monoclinic HfO2(-111) hydroxylated to 2.3 bridged and 2.3 terminal OH groups/nm², surface O atom (bonded to Hf, and to Si of the adsorbate; accepting an H bond from O; level with the adsorbate-free surface's top heavy atom) beside the adsorbed product of the step O-H* + SiMe2(NMe2)2 → O-SiMe2(NMe2)* + HNMe2, θ = 0.76 nm⁻² by r2SCAN ΔSCF on r2SCAN+rVV10 geometries (remark: its lab check passed, but had no case like this; the product may have lower forms) -> core-level O 1s binding energy (from the vacuum level of the adsorbate-free surface, calibrated to one measured line) 535.47 eV, core-level O 1s binding-energy shift (relative to the substrate's own line) 0.27 eV, initial-state part of the O 1s shift (relative to the substrate's own line) -0.37 eV, final-state (screening) part of the O 1s shift (relative to the substrate's own line) 0.64 eV
Al2O3(0001) (α phase, clean surface), O atom (bonded to C and Si, and to Al of the surface) of intact adsorbed Si(OEt)4, θ = 0.73 nm⁻² by r2SCAN ΔSCF on r2SCAN+rVV10 geometries (remark: its lab check passed, but had no case like this) -> core-level O 1s binding energy (from the vacuum level of the adsorbate-free surface, calibrated to one measured line) 538.95 eV, core-level O 1s binding-energy shift (relative to the substrate's own line) 3.61 eV, initial-state part of the O 1s shift (relative to the substrate's own line) 3.18 eV, final-state (screening) part of the O 1s shift (relative to the substrate's own line) 0.43 eV
(101) surface of α-cristobalite SiO2 with a single-silanol density of 4.9 nm⁻², surface O atom (bonded to 2 Si; 2.9 Å below the surface's top heavy atom; one of 8 alike) by PBEsol ΔSCF on r2SCAN+rVV10 geometries (remark: its lab check passed, but had no case like this) -> core-level O 1s binding energy (from the vacuum level, calibrated to one measured line) 537.95 eV
hydroxylated (-111) facet of m-ZrO2 bearing 2.3 terminal and 2.3 bridging OH groups plus 2.3 adsorbed H2O per nm², surface O atom (bonded to H and 2 Zr; donating an H bond to O; 1.0 Å below the surface's top heavy atom; one of 3 alike) by PBEsol ΔSCF on r2SCAN+rVV10 geometries (remark: its lab check passed, but had no case like this) -> core-level O 1s binding energy (from the vacuum level, calibrated to one measured line) 536.10 eV, core-level O 1s binding-energy shift (relative to the substrate's own line) 1.45 eV